Calculated properties

| Crystal | Symmetry | Method | Remark | Formation enthalpy [eV/atom] |
|---|---|---|---|---|
| tetragonal MnCr7 | I4/mmm | r2SCAN+rVV10 | doubtful | 0.01 |
| Ga4CO4 | I-4 | SCAN | - | -1.46 |
| rhombohedral Zn3S2Te | R3m | LDA | doubtful: it includes the strain energy of another functional's geometry | -0.63 |
| orthorhombic Ag2GeSTe2 | Cmc21 | PET-OMat-S (machine-learned potential) | - | -0.11 |
| tetragonal CaCoGeSi2 | I4mm | HSE | - | -0.32 |
| rhombohedral Cs2SnHgBr6 | R-3 | GGA-PBEsol | - | -1.26 |
| rhombohedral Hf3Ta3Sn2 | R32 | r2SCAN+D3(BJ)+SOC | - | -0.13 |
| cubic HfZrNi4 | F-43m | MACE-MPA-0 (machine-learned potential) | - | -0.45 |